Computed values

* CdSnGe2O7 (C2), +2% uniaxial strain along [100]: r2SCAN calculated band gap 2.54 eV
* trigonal AlBNSb (P3m1): revTPSS (remark: doubtful) mean Fermi velocity 9.263 10⁵ m/s